DFT results

r²SCAN predicts that interstitial Mo in ScAl7N8 (space group Cm) (an ordered alloy) (remark: the spin is unsure; a lower state may be missing) has an unpaired-spin count for q = +5 of 1, an unpaired-spin count for q = +3 of 3, an unpaired-spin count for q = +2 of 2, an unpaired-spin count for q = +1 of 1, an unpaired-spin count for q = 0 of 0.0 and an on-site magnetic moment of Mo in the +5 charge state, integrated over the PAW sphere of 0.67 μ_B.
PBE0-D3(BJ)//ωB97X-D3(BJ) gives the gas-phase dissociation Cu(OiPr) → Cu + OiPr (remark: not checked against measurements) a D_0 of 2.41 eV.